DFT results

rhombohedral Rb4SrMn3F12 (No. 166) by PBE+U -> total magnetic moment per atom 0.2 μB/atom
rhombohedral Sr3NiRuO6 (No. 167) by PBE+U -> cell parameter a 9.699 Å, c 11.18 Å
tetragonal SnCdO2 (No. 99) by HSE06@PBE -> calculated band-gap energy 1.0 eV
cubic TiAs (No. 225) by DFT (r2SCAN) -> DOS near EF (about ±0.2 eV) 0.770 states/eV per atom, mean Fermi velocity ⟨vF⟩ 4.484 10⁵ m/s, G_Hill 71.21 GPa, Hill-averaged Young's modulus 179.4 GPa, C11 288.5 GPa, C12 42.08 GPa
MoO3, isolated sheet, -1.6% in-plane biaxial strain by DFT-PBE -> valence band maximum below the vacuum level 8.4 eV
tetragonal MgZnSnSe4 (No. 82), sheared by +0.75% between the [001] and [100] axes by PET-MAD-S 1.6 (machine-learned potential) -> energy relative to the unstrained structure 0.137 meV atom⁻¹, shearing stress 0.210 GPa
PbSnAs2 (R3m) by DFT-PBE -> cell volume per atom 36 Å3/atom
CoZnTe2 (P-4m2) by MACE-MPA-0 (machine-learned potential) -> G_Hill 20.25 GPa, Hill-averaged Young's modulus 52.33 GPa, largest normal-mode wavenumber at the simulation cell's Brillouin-zone center 216.6 cm⁻¹, Poisson's ratio (Voigt–Reuss–Hill average) 0.292, polycrystalline longitudinal elastic wave velocity vl 3.439 km/s, polycrystalline shear wave velocity 1.864 km/s
monoclinic Ga8Se7S (No. 8), sheared by +0.75% between the [100] and [010] axes by PET-OMat-S+D3(BJ) (machine-learned potential) -> energy relative to the unstrained structure 0.130 meV atom⁻¹, shearing stress 0.241 GPa
rhombohedral FeCoSi4 (No. 166), +2.4% strain applied along the [1-100] axis by DFT-PBE -> calculated band-gap energy 0.0 eV
Cu2GaAlO4 (C2/m), -0.5% biaxial strain in the (001) plane by DFT-PBE -> energy relative to the unstrained structure 0.909 meV atom⁻¹
rhombohedral GaP (No. 166), +1% (11-20) biaxial strain by GW (G0W0 from PBE) -> calculated Eg (direct) 1.836 eV; vs expt.: unstrained GaP (F-43m): smallest direct gap = 2.74 eV (gap at the Γ point)
orthorhombic Pt3Zn3Sn2 (No. 25), ε_biax = +2% in the (010) plane, all other strains zero by DFT-PBEsol -> nearest-neighbor distance averaged over all atoms 2.658 Å, shortest center-to-vertex distance in the Sn coordination polyhedron 2.807 Å, d_max from Sn to its first coordination shell 3.321 Å
hexagonal TiGe (No. 186), in the SnGe lattice by DFT-PBE -> electron effective mass m* 1.15 m_e
MgZnAl4O8 (F-43m), -3% uniaxial strain along [001], other dimensions held by DFT-PBE -> calculated Eg (direct) 4.506 eV
Cs2AuInBr6 (Pmn21) by DFT-PBE -> cell volume per atom 39 Å3/atom